At the r²SCAN level, the 99Ru Mössbauer parameters of RuNiCeGe$_2$ in P4/nmm, #129 shows a Ru Mössbauer shift δ (w.r.t. Ru metal) of -0.37 mm/s, a Mössbauer quadrupole coupling of ruthenium of 0.64 mm/s, an EFG V$_{zz}$ (Ru) of 8.31 ×10²¹ V/m² and a η of the EFG at Ru of 0.00.
According to r²SCAN, Ba4Ga3Si in Pmm2 has a n(Si 3p) per atom summed over filled states of 3.7 and a centre of gravity of the occupied Si 3p states with respect to the Fermi energy of -1.60 eV.